DFT results

1. anion-doped polar o-ZrO2 with 3.12% of the anion sites occupied by N and 1.56% of the O sites vacant as charge compensation, (001) film, 0% biaxial strain, Zr32O61N2 supercell, uniform switching with O crossing the cation planes via Pbcm: r2SCAN+rVV10 mean travel of the anions relative to the cations 0.712 Å, effective charge of an anion over its travel -2.01 e